Computed values

1. free pair of neutral gallium and arsenic atoms, lowest electronic state found, relative to the separate atoms: scalar-relativistic r2SCAN (remark: not checked against measurements) interaction energy (2 Å apart) -1.261 eV, interaction energy (2.2 Å apart) -1.932 eV
2. free pair of neutral cesium and gold atoms, lowest electronic state found, relative to the separate atoms: scalar-relativistic r2SCAN (remark: not checked against measurements) interaction energy (0.9 Å apart) 566.7 eV, interaction energy (1 Å apart) 356.7 eV, interaction energy (1.1 Å apart) 226.1 eV, interaction energy (1.2 Å apart) 144.8 eV, interaction energy (1.3 Å apart) 93.60 eV, interaction energy (1.4 Å apart) 60.88 eV
3. an isolated pair of neutral Re and Hg atoms, lowest electronic state found, relative to the separate atoms: scalar-relativistic ωB97M-V (remark: not checked against measurements) interaction energy (1 Å apart) 334.5 eV, interaction energy (1.1 Å apart) 211.1 eV
4. free pair of neutral bromine and tin atoms, lowest electronic state found, relative to the separate atoms: scalar-relativistic r2SCAN (remark: not checked against measurements) interaction energy (2.2 Å apart) -2.825 eV
5. free pair of neutral gallium and bismuth atoms, lowest electronic state found, relative to the separate atoms: scalar-relativistic PBE0 (remark: not checked against measurements; lacks spin-orbit coupling, which matters here) interaction energy (1.8 Å apart) 5.110 eV, interaction energy (2 Å apart) 1.263 eV, interaction energy (2.2 Å apart) -0.536 eV, interaction energy (2.4 Å apart) -1.320 eV
6. free pair of neutral beryllium and iridium atoms, lowest electronic state found, relative to the separate atoms: scalar-relativistic r2SCAN (remark: not checked against measurements; lacks spin-orbit coupling, which matters here) interaction energy (0.7 Å apart) 159.3 eV, interaction energy (0.8 Å apart) 94.37 eV, interaction energy (0.9 Å apart) 56.36 eV, interaction energy (1 Å apart) 33.79 eV, interaction energy (1.1 Å apart) 20.25 eV, interaction energy (1.2 Å apart) 11.92 eV
7. free pair of neutral sulfur and vanadium atoms, lowest electronic state found, relative to the separate atoms: scalar-relativistic ωB97M-V (remark: not checked against measurements) interaction energy (1.1 Å apart) 41.68 eV, interaction energy (1.2 Å apart) 26.33 eV, interaction energy (1.3 Å apart) 15.52 eV, interaction energy (1.4 Å apart) 8.183 eV, interaction energy (1.5 Å apart) 3.344 eV, interaction energy (1.6 Å apart) 0.195 eV
8. free pair of neutral tin and bismuth atoms, lowest electronic state found, relative to the separate atoms: scalar-relativistic LDA (remark: not checked against measurements) interaction energy (0.4 Å apart) 8946.0 eV, interaction energy (0.45 Å apart) 6285.4 eV, interaction energy (0.5 Å apart) 4573.5 eV, interaction energy (0.6 Å apart) 2580.4 eV, interaction energy (0.7 Å apart) 1501.4 eV, interaction energy (0.8 Å apart) 908.0 eV
9. an isolated pair of neutral Y and Xe atoms, lowest electronic state found, relative to the separate atoms: scalar-relativistic Hartree-Fock (remark: not checked against measurements) interaction energy (2.4 Å apart) 3.459 eV, interaction energy (2.6 Å apart) 1.998 eV, interaction energy (2.8 Å apart) 1.217 eV, interaction energy (3 Å apart) 0.794 eV, interaction energy (3.25 Å apart) 0.507 eV, interaction energy (3.5 Å apart) 0.342 eV
10. an isolated pair of neutral B and Bi atoms, lowest electronic state found, relative to the separate atoms: scalar-relativistic MP2 (remark: not checked against measurements) interaction energy (0.7 Å apart) 240.7 eV
11. free pair of neutral silicon and sulfur atoms, lowest electronic state found, relative to the separate atoms: scalar-relativistic CCSD(T) (remark: not checked against measurements) interaction energy (1 Å apart) 60.65 eV, interaction energy (1.1 Å apart) 39.09 eV, interaction energy (1.2 Å apart) 23.25 eV, interaction energy (1.3 Å apart) 12.09 eV, interaction energy (1.4 Å apart) 4.592 eV, interaction energy (1.5 Å apart) -0.244 eV
12. free pair of neutral sodium and cesium atoms, lowest electronic state found, relative to the separate atoms: scalar-relativistic Hartree-Fock (remark: not checked against measurements) interaction energy (3.25 Å apart) 0.364 eV
13. an isolated pair of neutral Na and Mo atoms, lowest electronic state found, relative to the separate atoms: scalar-relativistic PBE0 (remark: not checked against measurements) interaction energy (1.1 Å apart) 57.47 eV, interaction energy (1.2 Å apart) 38.70 eV, interaction energy (1.3 Å apart) 26.33 eV, interaction energy (1.4 Å apart) 18.02 eV, interaction energy (1.5 Å apart) 12.58 eV, interaction energy (1.6 Å apart) 8.848 eV
14. an isolated pair of neutral Be and Ta atoms, lowest electronic state found, relative to the separate atoms: scalar-relativistic ωB97M-V (remark: not checked against measurements; lacks spin-orbit coupling, which matters here) interaction energy (0.7 Å apart) 157.9 eV, interaction energy (0.8 Å apart) 96.16 eV, interaction energy (0.9 Å apart) 58.98 eV, interaction energy (1 Å apart) 36.52 eV, interaction energy (1.1 Å apart) 23.07 eV, interaction energy (1.2 Å apart) 15.06 eV
15. an isolated pair of neutral C and Br atoms, lowest electronic state found, relative to the separate atoms: scalar-relativistic LDA (remark: not checked against measurements) interaction energy (0.125 Å apart) 9928.0 eV, interaction energy (0.15 Å apart) 7150.9 eV, interaction energy (0.2 Å apart) 4093.4 eV, interaction energy (0.25 Å apart) 2606.2 eV, interaction energy (0.3 Å apart) 1783.1 eV, interaction energy (0.35 Å apart) 1238.8 eV
16. an isolated pair of neutral He and Si atoms, lowest electronic state found, relative to the separate atoms: scalar-relativistic r2SCAN (remark: not checked against measurements) interaction energy (1.2 Å apart) 3.526 eV, interaction energy (1.3 Å apart) 2.340 eV, interaction energy (1.4 Å apart) 1.603 eV, interaction energy (1.5 Å apart) 1.131 eV, interaction energy (1.6 Å apart) 0.817 eV, interaction energy (1.8 Å apart) 0.444 eV
17. free pair of neutral titanium and tungsten atoms, lowest electronic state found, relative to the separate atoms: scalar-relativistic CCSD(T) (remark: not checked against measurements) interaction energy (0.4 Å apart) 4154.2 eV, interaction energy (0.45 Å apart) 2894.8 eV, interaction energy (0.5 Å apart) 2069.7 eV, interaction energy (0.6 Å apart) 1128.0 eV, interaction energy (0.7 Å apart) 639.4 eV, interaction energy (0.8 Å apart) 365.2 eV
18. free pair of neutral tin and antimony atoms, lowest electronic state found, relative to the separate atoms: scalar-relativistic PBE0 (remark: not checked against measurements) interaction energy (1.4 Å apart) 50.94 eV, interaction energy (1.5 Å apart) 33.30 eV, interaction energy (1.6 Å apart) 21.50 eV, interaction energy (1.8 Å apart) 8.006 eV, interaction energy (2 Å apart) 1.719 eV, interaction energy (2.2 Å apart) -1.009 eV
19. free pair of neutral neon and ruthenium atoms, lowest electronic state found, relative to the separate atoms: scalar-relativistic PBE0 (remark: not checked against measurements) interaction energy (0.5 Å apart) 877.1 eV, interaction energy (0.6 Å apart) 476.2 eV, interaction energy (0.7 Å apart) 273.0 eV, interaction energy (0.8 Å apart) 167.0 eV, interaction energy (0.9 Å apart) 106.3 eV, interaction energy (1 Å apart) 68.76 eV
20. free pair of neutral copper and bismuth atoms, lowest electronic state found, relative to the separate atoms: scalar-relativistic Hartree-Fock (remark: not checked against measurements) interaction energy (0.8 Å apart) 522.6 eV, interaction energy (0.9 Å apart) 325.7 eV, interaction energy (1 Å apart) 206.6 eV
21. isolated neutral B–B atom pair, lowest electronic state found, relative to the separate atoms: scalar-relativistic CCSD(T) (remark: not checked against measurements) interaction energy (1.2 Å apart) 0.296 eV, interaction energy (1.3 Å apart) -1.415 eV
22. free pair of neutral boron and sodium atoms, lowest electronic state found, relative to the separate atoms: scalar-relativistic PBE0 (remark: not checked against measurements) interaction energy (2 Å apart) -0.293 eV, interaction energy (2.2 Å apart) -0.778 eV
23. an isolated pair of neutral H and Hg atoms, lowest electronic state found, relative to the separate atoms: scalar-relativistic CCSD(T) (remark: not checked against measurements) interaction energy (0.07 Å apart) 8613.1 eV, interaction energy (0.1 Å apart) 4899.4 eV, interaction energy (0.125 Å apart) 3343.6 eV, interaction energy (0.15 Å apart) 2383.2 eV, interaction energy (0.2 Å apart) 1323.5 eV, interaction energy (0.25 Å apart) 812.8 eV
24. an isolated pair of neutral Ti and Co atoms, lowest electronic state found, relative to the separate atoms: scalar-relativistic PBE0 (remark: not checked against measurements) interaction energy (0.2 Å apart) 10985.3 eV, interaction energy (0.25 Å apart) 6701.0 eV, interaction energy (0.3 Å apart) 4287.4 eV, interaction energy (0.35 Å apart) 2884.4 eV, interaction energy (0.4 Å apart) 2034.8 eV, interaction energy (0.45 Å apart) 1483.3 eV